| Crystal | Space group | Theory | Mean atomic volume [Å^3/atom] |
|---|---|---|---|
| Ge₃Hf₄Mo | I4/mcm | MACE-MPA-0 (machine-learned potential) | 18.0 |
| Hf4RuCo | P4/mmm | MACE-MPA-0 (machine-learned potential) | 18.2 |
| AlHfPt | P6̄2m | DFT-r2SCAN | 17.3 |
| CoMnRhZn | F4̄3m | PET-OMat-S (machine-learned potential) | 12.6 |
| Hf3AuN | Pm-3m | DFT-HSE06 | 16.9 |
| Heusler AlMnRh₂ | - | r²SCAN+rVV10 | 13.4 |
| Co₆Ni₆PdPt₃ | Fmm2 | PET-OMat-S (machine-learned potential) | 12.1 |
| CaCuSbSr | I4̄m2 | optB88-vdW | 27.8 |
| In4GaP3As2 | Imm2 | PET-OMAD-S (machine-learned potential) | 25.3 |
| Lu3NiGa2In2Ge | Amm2 | PET-OMat-S (machine-learned potential) | 20.1 |
| PtTaZn₂ | P4mm | DFT-r2SCAN | 15.0 |
| CsHg₂InSe₄ | I222 | DFT-r2SCAN | 34.8 |
| ordered Ag₂Cd₀.₅Hg₀.₅SnS₂Se₂ | P1 | optPBE-vdW | 27.4 |
| ordered TiTe₂.₅Se₀.₅ | Pm | rev-vdW-DF2 | 25.7 |
| Cu₃MgS₂Te₂ | C2 | DFT-PBEsol | 21.2 |
| SnGeSb3O10 | C2 | SevenNet-l3i5 (machine-learned potential) | 13.1 |